Calculated properties

* Sr3LaPd4 in P4/mmm: r²SCAN interband part of Im ε(ω) at a photon energy of 0.5 eV 15, interband part of Im ε(ω) at a photon energy of 0.75 eV 19, interband part of Im ε(ω) at a photon energy of 1 eV 30, interband part of Im ε(ω) at a photon energy of 1.25 eV 28, interband part of Im ε(ω) at a photon energy of 1.5 eV 25, interband part of Im ε(ω) at a photon energy of 2 eV 14
* Ca4AlP in P2/c, monoclinic: r²SCAN interband part of Im ε(ω) at a photon energy of 0.5 eV 6.4, interband part of Im ε(ω) at a photon energy of 0.75 eV 10, interband part of Im ε(ω) at a photon energy of 1 eV 18, interband part of Im ε(ω) at a photon energy of 1.25 eV 20, interband part of Im ε(ω) at a photon energy of 1.5 eV 16, interband part of Im ε(ω) at a photon energy of 2 eV 7.7
* Tm3Sb in P42/n: r2SCAN+rVV10 interband part of Im ε(ω) at a photon energy of 0.5 eV 57, interband part of Im ε(ω) at a photon energy of 0.75 eV 39, interband part of Im ε(ω) at a photon energy of 1 eV 26, interband part of Im ε(ω) at a photon energy of 1.25 eV 20, interband part of Im ε(ω) at a photon energy of 1.5 eV 18, interband part of Im ε(ω) at a photon energy of 2 eV 13
* Ca3Mg2In3 in Immm: r²SCAN interband part of Im ε(ω) at a photon energy of 3 eV 10, interband part of Im ε(ω) at a photon energy of 5 eV 3.7
* YNi2CuGa4 in R-3m, rhombohedral: r²SCAN interband part of Im ε(ω) at a photon energy of 3 eV 15, interband part of Im ε(ω) at a photon energy of 5 eV 10
* Y2Pd3CuSi4 in P-4m2, tetragonal: r²SCAN interband part of Im ε(ω) at a photon energy of 3 eV 9.0, interband part of Im ε(ω) at a photon energy of 5 eV 7.4
* Y4ZnSeS2 in P2/m, monoclinic: r²SCAN interband part of Im ε(ω) at a photon energy of 0.5 eV 46, interband part of Im ε(ω) at a photon energy of 0.75 eV 25, interband part of Im ε(ω) at a photon energy of 1 eV 24, interband part of Im ε(ω) at a photon energy of 1.25 eV 20, interband part of Im ε(ω) at a photon energy of 1.5 eV 16, interband part of Im ε(ω) at a photon energy of 2 eV 9.6
* Hf2Ta2Rh in I4/mmm, tetragonal: r²SCAN interband part of Im ε(ω) at a photon energy of 0.5 eV 82, interband part of Im ε(ω) at a photon energy of 0.75 eV 70, interband part of Im ε(ω) at a photon energy of 1 eV 50, interband part of Im ε(ω) at a photon energy of 1.25 eV 32, interband part of Im ε(ω) at a photon energy of 1.5 eV 21, interband part of Im ε(ω) at a photon energy of 2 eV 19
* CaLa2SbN in P4/mmm: r2SCAN+rVV10 interband part of Im ε(ω) at a photon energy of 3 eV 7.2, interband part of Im ε(ω) at a photon energy of 5 eV 8.0
* Mn2AsP in Pmma: r²SCAN interband part of Im ε(ω) at a photon energy of 0.5 eV 67, interband part of Im ε(ω) at a photon energy of 0.75 eV 56, interband part of Im ε(ω) at a photon energy of 1 eV 27, interband part of Im ε(ω) at a photon energy of 1.25 eV 20, interband part of Im ε(ω) at a photon energy of 1.5 eV 16, interband part of Im ε(ω) at a photon energy of 2 eV 13
* SrPtIn5 in P4/mmm, tetragonal: r²SCAN interband part of Im ε(ω) at a photon energy of 0.5 eV 45, interband part of Im ε(ω) at a photon energy of 0.75 eV 43, interband part of Im ε(ω) at a photon energy of 1 eV 47, interband part of Im ε(ω) at a photon energy of 1.25 eV 41, interband part of Im ε(ω) at a photon energy of 1.5 eV 35, interband part of Im ε(ω) at a photon energy of 2 eV 21
* TaPtZn in P-62m, hexagonal: r²SCAN interband part of Im ε(ω) at a photon energy of 0.5 eV 31, interband part of Im ε(ω) at a photon energy of 0.75 eV 24, interband part of Im ε(ω) at a photon energy of 1 eV 33, interband part of Im ε(ω) at a photon energy of 1.25 eV 34, interband part of Im ε(ω) at a photon energy of 1.5 eV 28, interband part of Im ε(ω) at a photon energy of 2 eV 26
* Ag5Ga7 in C2/m, monoclinic: r²SCAN interband part of Im ε(ω) at a photon energy of 0.5 eV 179, interband part of Im ε(ω) at a photon energy of 0.75 eV 107, interband part of Im ε(ω) at a photon energy of 1 eV 63, interband part of Im ε(ω) at a photon energy of 1.25 eV 43, interband part of Im ε(ω) at a photon energy of 1.5 eV 30, interband part of Im ε(ω) at a photon energy of 2 eV 23
* SrNi in Cmcm, orthorhombic: r²SCAN interband part of Im ε(ω) at a photon energy of 3 eV 9.2, interband part of Im ε(ω) at a photon energy of 5 eV 2.7
* Sc2AuAl2 in P4/mbm, tetragonal: r²SCAN interband part of Im ε(ω) at a photon energy of 0.5 eV 54, interband part of Im ε(ω) at a photon energy of 0.75 eV 39, interband part of Im ε(ω) at a photon energy of 1 eV 21, interband part of Im ε(ω) at a photon energy of 1.25 eV 18, interband part of Im ε(ω) at a photon energy of 1.5 eV 18, interband part of Im ε(ω) at a photon energy of 2 eV 19
* Nb3Ru3Pd2 in Pmmm: r²SCAN interband part of Im ε(ω) at a photon energy of 3 eV 25, interband part of Im ε(ω) at a photon energy of 5 eV 12
* SrCuGa4 in Cmcm, orthorhombic: r²SCAN interband part of Im ε(ω) at a photon energy of 3 eV 11, interband part of Im ε(ω) at a photon energy of 5 eV 4.4
* Sc6Ru5Pt in Cmmm: r²SCAN interband part of Im ε(ω) at a photon energy of 0.5 eV 46, interband part of Im ε(ω) at a photon energy of 0.75 eV 18, interband part of Im ε(ω) at a photon energy of 1 eV 11, interband part of Im ε(ω) at a photon energy of 1.25 eV 8.5, interband part of Im ε(ω) at a photon energy of 1.5 eV 9.5, interband part of Im ε(ω) at a photon energy of 2 eV 11
* Y2Ni2Au in P4/mbm: r²SCAN interband part of Im ε(ω) at a photon energy of 3 eV 9.6, interband part of Im ε(ω) at a photon energy of 5 eV 4.9
* VWCr2 in F-43m, cubic: r²SCAN interband part of Im ε(ω) at a photon energy of 0.5 eV 52, interband part of Im ε(ω) at a photon energy of 0.75 eV 45, interband part of Im ε(ω) at a photon energy of 1 eV 26, interband part of Im ε(ω) at a photon energy of 1.25 eV 22, interband part of Im ε(ω) at a photon energy of 1.5 eV 32, interband part of Im ε(ω) at a photon energy of 2 eV 29
* CuAsSe in P-3m1: r²SCAN interband part of Im ε(ω) at a photon energy of 0.5 eV 31, interband part of Im ε(ω) at a photon energy of 0.75 eV 17, interband part of Im ε(ω) at a photon energy of 1 eV 13, interband part of Im ε(ω) at a photon energy of 1.25 eV 10, interband part of Im ε(ω) at a photon energy of 1.5 eV 9.3, interband part of Im ε(ω) at a photon energy of 2 eV 9.3
* LaNiPtGa2 in P4/nmm: r²SCAN interband part of Im ε(ω) at a photon energy of 0.5 eV 77, interband part of Im ε(ω) at a photon energy of 0.75 eV 52, interband part of Im ε(ω) at a photon energy of 1 eV 41, interband part of Im ε(ω) at a photon energy of 1.25 eV 24, interband part of Im ε(ω) at a photon energy of 1.5 eV 18, interband part of Im ε(ω) at a photon energy of 2 eV 15
* Cu6InGe in Pmm2, orthorhombic: r²SCAN interband part of Im ε(ω) at a photon energy of 0.5 eV 80, interband part of Im ε(ω) at a photon energy of 0.75 eV 41, interband part of Im ε(ω) at a photon energy of 1 eV 26, interband part of Im ε(ω) at a photon energy of 1.25 eV 13, interband part of Im ε(ω) at a photon energy of 1.5 eV 8.2, interband part of Im ε(ω) at a photon energy of 2 eV 7.9
* CuInGa in Pmmm, orthorhombic: r²SCAN interband part of Im ε(ω) at a photon energy of 0.5 eV 71, interband part of Im ε(ω) at a photon energy of 0.75 eV 35, interband part of Im ε(ω) at a photon energy of 1 eV 29, interband part of Im ε(ω) at a photon energy of 1.25 eV 37, interband part of Im ε(ω) at a photon energy of 1.5 eV 44, interband part of Im ε(ω) at a photon energy of 2 eV 40
* YPd15Sb4 in P4/mmm, tetragonal: r²SCAN interband part of Im ε(ω) at a photon energy of 3 eV 13, interband part of Im ε(ω) at a photon energy of 5 eV 7.4
* Hf4N3S in P6_3/mmc, hexagonal: r²SCAN interband part of Im ε(ω) at a photon energy of 0.5 eV 62, interband part of Im ε(ω) at a photon energy of 0.75 eV 38, interband part of Im ε(ω) at a photon energy of 1 eV 27, interband part of Im ε(ω) at a photon energy of 1.25 eV 43, interband part of Im ε(ω) at a photon energy of 1.5 eV 46, interband part of Im ε(ω) at a photon energy of 2 eV 25
* Sc3Rh in Pnma: r²SCAN interband part of Im ε(ω) at a photon energy of 0.5 eV 57, interband part of Im ε(ω) at a photon energy of 0.75 eV 39, interband part of Im ε(ω) at a photon energy of 1 eV 31, interband part of Im ε(ω) at a photon energy of 1.25 eV 23, interband part of Im ε(ω) at a photon energy of 1.5 eV 23, interband part of Im ε(ω) at a photon energy of 2 eV 18
* BaIn4 in C2/m, monoclinic: r²SCAN interband part of Im ε(ω) at a photon energy of 0.5 eV 75, interband part of Im ε(ω) at a photon energy of 0.75 eV 50, interband part of Im ε(ω) at a photon energy of 1 eV 36, interband part of Im ε(ω) at a photon energy of 1.25 eV 34, interband part of Im ε(ω) at a photon energy of 1.5 eV 31, interband part of Im ε(ω) at a photon energy of 2 eV 25
* Mg2RhAl4Ge2 in I4/mmm, tetragonal: r²SCAN interband part of Im ε(ω) at a photon energy of 3 eV 28, interband part of Im ε(ω) at a photon energy of 5 eV 8.3
* RuRhPdPt in P4mm, tetragonal: r²SCAN interband part of Im ε(ω) at a photon energy of 0.5 eV 256, interband part of Im ε(ω) at a photon energy of 0.75 eV 147, interband part of Im ε(ω) at a photon energy of 1 eV 94, interband part of Im ε(ω) at a photon energy of 1.25 eV 72, interband part of Im ε(ω) at a photon energy of 1.5 eV 47, interband part of Im ε(ω) at a photon energy of 2 eV 28
* Ba2PtGe in R3m, rhombohedral: r2SCAN+rVV10 interband part of Im ε(ω) at a photon energy of 3 eV 3.7, interband part of Im ε(ω) at a photon energy of 5 eV 4.3
* scandium trialuminide in R-3m, rhombohedral: r²SCAN interband part of Im ε(ω) at a photon energy of 3 eV 20, interband part of Im ε(ω) at a photon energy of 5 eV 12